Task: estimate the r2SCAN+rVV10 result for the etch step *Ga + *OH + HCl(g) → *Ga-Cl + H2O(g) (HCl turning OH into H2O) on GaN(10-10) with coadsorbed OH (one on each surface Ga) and H (one on each surface N) (simulation box with 0.99 nm² in-plane area) (remark: not checked against measurements; a higher saddle may lie on the way; the saddle covers only a later part of the step; the saddle covers only part of the step).
Answer: activation energy of the reverse reaction starting from the adsorbed products 0.49 eV

Task: estimate the r2SCAN+rVV10 result for a dangling bond of C3≡Si• type near the SiO2/4H-SiC(1-100) interface (0.3 Å into the 4H-SiC from interface 2, total charge 0, reaction: Si• + H2 → Si-H + H) (remark: one path at one site in one model; the end was held apart, and is no minimum; a doubtful saddle; no saddle lies above both ends; the same calculation in HSE06 missed its lab check).
Answer: reverse barrier 0.00 eV